Computed values

With SevenNet-l3i5 (machine-learned potential), we obtain for the point defect Cl_Se in Mg4P2Se (P4/mmm, no. 123) (1 of 4 replaced) an energy of substitution of -0.78 eV. With DFT (PBE), we obtain for the point defect Li_Zn in ZnIn2S4 (zinc thioindate) (I41/amd, no. 141) (1 of 4 replaced) (remark: doubtful: it includes the strain energy of another functional's geometry) an energy of substitution of 0.01 eV. With PET-OMat-S+D3(BJ) (machine-learned potential), we obtain for the point defect Ga_Mg in MgZnSiGeO6 (R3, no. 146) (1 of 4 replaced) an energy of substitution of 3.59 eV. With DFT (PBE), we obtain for the point defect Ge_Sb in Cu2Sb (dicopper antimonide) (P4/nmm, no. 129) (1 of 8 replaced) an energy of substitution of 0.23 eV. With PET-OMat-S (machine-learned potential), we obtain for the point defect Zn_Fe in FeCoB (Fmmm, no. 69) (1 of 12 replaced) an energy of substitution of 1.07 eV. Calculations on H substituting for O (next to 1 Mo) in WMoO6 (P4mm) (1 in 24) with DFT (PBE) (remark: doubtful: it includes the strain energy of another functional's geometry) yield an energy of substitution of 2.61 eV. With MACE-MPA-0 (machine-learned potential), we obtain for the point defect Zr_Ti in TiSi (titanium monosilicide) (Cmmm, no. 65) (1 of 16 replaced) an energy of substitution of 0.16 eV. Calculations on the point defect As_C (site 5 of 5) in TaSi4C5 (P3m1, no. 156) (1 of 20 replaced) with PET-OMAD-S (machine-learned potential) yield an energy of substitution of 2.60 eV. With DFT (PBEsol), we obtain for the point defect Ni_Fe in Co2FeSi (Fm-3m, no. 225) (1 of 8 replaced) an energy of substitution of -0.13 eV. Calculations on the point defect Cu_Cd in perovskite cadmium metastannate (1 of 8 replaced) with SevenNet-0 (machine-learned potential) yield an energy of substitution of 1.88 eV. Calculations on the point defect S_Sb in Al3As2Sb (I-4m2, no. 119) (1 of 5 replaced) with PET-OMat-S (machine-learned potential) yield an energy of substitution of -1.12 eV. With PBE+D3(BJ), we obtain for the point defect Zn_Ga in GaIn2P2As (P3m1, no. 156) (1 of 4 replaced) an energy of substitution of 0.85 eV. With DFT (PBEsol), we obtain for the point defect Mg_Na in NaHF2 (sodium acid fluoride) (I4/mcm, no. 140) (1 of 8 replaced) an energy of substitution of 2.31 eV. Calculations on the point defect N_O (next to 3 Sn) in HfSnO4 (P-3m1, no. 164) (1 of 16 replaced) with DFT (PBEsol) (remark: doubtful: it includes the strain energy of another functional's geometry) yield an energy of substitution of 4.27 eV. Calculations on the point defect Te_Se in SnSSe (P2/m, no. 10) (1 of 8 replaced) with PET-OMat-S+D3(BJ) (machine-learned potential) yield an energy of substitution of 0.54 eV. With DFT (PBEsol), we obtain for the point defect B_C in 3C-carborundum (F-43m, no. 216) (1 of 16 replaced) an energy of substitution of 2.22 eV. Calculations on N substituting for O (3-fold site) in gamma-HMnO2 (P21/c) (1 in 16) with DFT (r2SCAN) yield an energy of substitution of 3.25 eV. With AM05, we obtain for the point defect Zn_In in InGaAlSb3 (P3m1, no. 156) (1 in every 4, with +1% equibiaxial strain parallel to (0001) in the ordered crystal's frame) (remark: doubtful: it includes the strain energy of another functional's geometry) an energy of substitution of 0.73 eV. With DFT (PBEsol), we obtain for the point defect Bi_Sr in tetragonal strontium hafnium oxide (1 of 8 replaced) (remark: doubtful: it includes the strain energy of another functional's geometry) an energy of substitution of 6.29 eV. With PET-MAD-S 1.6 (machine-learned potential), we obtain for the point defect Hf_Sn in Heusler LiAg2Sn (1 of 8 replaced) an energy of substitution of 1.70 eV. With DFT (PBEsol), we obtain for Ga substituting for Si in ZnSiO3 (R32) (1 in 8) an energy of substitution of 3.55 eV. Calculations on the point defect Ga_Al in YSc2AlN4 (P2/m, no. 10) (1 of 4 replaced) with DFT-LDA yield an energy of substitution of 1.97 eV. Calculations on the point defect Si_In (next to 3 P and 1 Sb) in ordered InP0.5Sb0.5 (R3m, no. 160) (1 of 14 replaced) with DFT (PBE) yield an energy of substitution of 1.31 eV. Calculations on the point defect Zn_Ru in fcc elemental ruthenium (1 of 27 replaced) with DFT (PBEsol) (remark: doubtful: it includes the strain energy of another functional's geometry) yield an energy of substitution of 0.05 eV.